Computed values

In-Zn-O in the amorphous phase (In:Zn at. ratio 5:1), In atom (bonded to 6 O at 2.12 to 2.23 Å), quenched, defect-free, sample ID 7 | r²SCAN with semicore states (remark: such values missed their lab check, which had only other elements; a learned potential made the glass) | indium-115 quadrupolar coupling C_Q: 183 MHz